Simulation summary

Ge$_4$MoW (P4/mmm), (110) surface, film thickness 7.0 Å; r²SCAN; mean nearest-neighbour distance: 2.572 Å; film thickness t from the outermost nuclear positions: 4.921 Å; min. internuclear distance: 2.536 Å
Ga$_2$Mg$_6$N (Fm$\bar{3}$m), (111) surface, film thickness 5.0 Å; r²SCAN; mean nearest-neighbour distance: 2.324 Å; film thickness t from the outermost nuclear positions: 2.658 Å; min. internuclear distance: 2.121 Å
NbPd$_2$, (110) film, ca. 9 Å thick, outermost niobium exchanged for tantalum; GGA-PBEsol; mean nearest-neighbour distance: 2.651 Å; distance between the outermost atomic planes: 6.967 Å; substituent–host NN distance in the slab: 2.656 Å
AgCo$_4$Se$_8$ (F$\bar{4}$3m), (001) surface, film thickness 14.9 Å; r²SCAN; mean nearest-neighbour distance: 2.346 Å; film thickness t from the outermost nuclear positions: 13.08 Å; min. internuclear distance: 2.231 Å
Cr2Te2BrI (Pmm2), sheet, 2 layers; r2SCAN+D3(BJ); mean nearest-neighbour distance: 2.661 Å; distance between the outermost atomic planes: 14.11 Å; average spacing between neighboring layers: 8.099 Å
Pt2Ni (I41/amd), (001) surface, 22.8 Å film; r²SCAN; mean nearest-neighbour distance: 2.656 Å; film thickness t from the outermost nuclear positions: 21.20 Å; min. internuclear distance: 2.619 Å
Mg2Au4AgAl (R-3m), (11-20) surface, 6.8 Å film; r²SCAN; mean nearest-neighbour distance: 2.676 Å; film thickness t from the outermost nuclear positions: 4.798 Å; min. internuclear distance: 2.580 Å
Ge$_2$Sb$_2$SeTe$_4$ (Cm), (010) surface, film thickness 5.9 Å; r²SCAN; mean nearest-neighbour distance: 2.686 Å; film thickness t from the outermost nuclear positions: 3.381 Å; min. internuclear distance: 2.565 Å